formula, symmetry, system, method, remark, result
Ga2InCd3Sb3S3, Cm, -, PBEsol+D3(BJ), -, calculated band gap 0.00 eV
VCrO2 (vanadium chromium oxide), R-3m, with the lattice vectors of VMoO2, DFT-PBEsol, -, average nearest-neighbour interatomic distance 2.011 angstrom; Cr-site bond length averaged over the 2 nearest neighbours 2.017 angstrom
Fr2AgAuS2, C2/m, -, hybrid DFT (HSE06), doubtful: it includes the strain energy of another functional's geometry, "E_mix (ref. FrAgS and FrAuS, both Cmcm) -1.096 meV per atom"
Al3InB2As6, P3m1, -, N12, -, atomic volume 20.1 Å³/atom
Cd4S3Se, I4/mmm, -2% uniaxial strain along [100], DFT (r2SCAN), -, lowest optical phonon frequency at Γ (imaginary shown as negative) 48.81 1/cm
AgCdIrH6, F-43m, -, DFT-PBEsol, -, elastic constant C44 2.29 GPa; ν_VRH 0.471; longitudinal wave speed c_L in a polycrystal 3.237 km/s; transverse wave speed c_T in a polycrystalline solid 0.756 km/s; Debye temperature from elastic constants 123.8 K
Ba-Sc-Mg compound BaSc2Mg, Fm-3m, -, LDA+SOC, -, atomic volume 26.5 Å³/atom
Sn2GePb5, Cmm2, ε_biax = +1% in the (001) plane, hybrid DFT (HSE06), -, atomic volume 37.8 Å³/atom